At the PBE level, InGaS3 [R3c, #161] (ε_biax = +1.6% in the (0001) plane, all other strains zero) shows a strain energy of 5.595 meV atom⁻¹ and a mean in-plane normal stress in the tension-positive convention of 2.685 GPa.
According to PBEsol+D3(BJ), CuPt-ordered InAlP2 [R3m, #160] ((0001) plane strained biaxially by -3%) has a strain energy of 21.96 meV atom⁻¹ and a mean in-plane normal stress in the tension-positive convention of -5.314 GPa.
According to r²SCAN, NaBeSb [P6_3/mmc, #194] (ε_biax = -2.4% in the (0001) plane, all other strains zero) has a strain energy of 15.06 meV atom⁻¹ and a mean in-plane normal stress in the tension-positive convention of -4.373 GPa.
At the PBEsol level, Al3P2As [C222, #21] ((001) plane strained biaxially by +2.4%) shows a strain energy of 8.549 meV atom⁻¹ and a mean in-plane normal stress in the tension-positive convention of 2.654 GPa.
According to r²SCAN, Hf3NbO8 [P-4m2, #115] ((001) plane strained biaxially by -2%) (remark: doubtful: it includes the strain energy of another functional's geometry) has a strain energy of 5.215 meV atom⁻¹.
According to AM05, B2 caesium chloride ((001) plane strained biaxially by +0.75%) has a strain energy of 0.522 meV atom⁻¹ and a mean in-plane normal stress in the tension-positive convention of 0.312 GPa.
At the PET-MAD-S 1.6 (machine-learned potential) level, SiGe5N8 [I-4, #82] ((001) plane strained biaxially by -0.75%) shows a strain energy of 1.093 meV atom⁻¹ and a mean in-plane normal stress in the tension-positive convention of -2.137 GPa.
At the WC level, sinoite (disilicon dinitride oxide) ((001) plane strained biaxially by +3%) (remark: doubtful: it includes the strain energy of another functional's geometry) shows a strain energy of 25.65 meV atom⁻¹.
According to PBE, Nb5C2N3 [R-3m, #166] ((10-10) plane strained biaxially by +1%) has a strain energy of 3.461 meV atom⁻¹ and a mean in-plane normal stress in the tension-positive convention of 5.181 GPa.
According to r²SCAN, Ca2TiSiO6 [Fm-3m] (+1.5% biaxial strain in the (001) plane) has a strain energy of 5.739 meV atom⁻¹ and a mean in-plane normal stress in the tension-positive convention of 5.860 GPa.
At the CHGNet 0.3.0 (machine-learned potential) level, LuGaAl2O6 [R3, #146] ((10-10) plane strained biaxially by -1.2%) shows a strain energy of 2.557 meV atom⁻¹ and a mean in-plane normal stress in the tension-positive convention of -3.340 GPa.
According to PBE, GaAl5As6 [Cm, #8] (uniaxial [100] strain of +1%) has a strain energy of 0.709 meV atom⁻¹ and a stress along the uniaxial loading direction (positive for tension) of 0.983 GPa.
At the Stillinger-Weber (force field) level, Cd4Hg2STe5 [P3m1, #156] (uniaxial [0001] strain of +2%) shows a strain energy of 2.384 meV atom⁻¹ and a stress along the uniaxial loading direction (positive for tension) of 1.184 GPa.
According to LDA, Cd2ZnS2Se [I-4m2, #119] ((001) plane strained biaxially by -1%) has a strain energy of 0.863 meV atom⁻¹ and a mean in-plane normal stress in the tension-positive convention of -0.595 GPa.
At the r²SCAN level, SnWO5 [Cc, #9] (uniaxial [010] strain of -2%) shows a strain energy of 2.308 meV atom⁻¹ and a stress along the uniaxial loading direction (positive for tension) of -2.804 GPa.
According to SevenNet-0 (machine-learned potential), Pt3NiGe2Si2 [Pm, #6] (ε_biax = +1.6% in the (010) plane, all other strains zero) has a strain energy of 7.729 meV atom⁻¹ and a mean in-plane normal stress in the tension-positive convention of 4.782 GPa.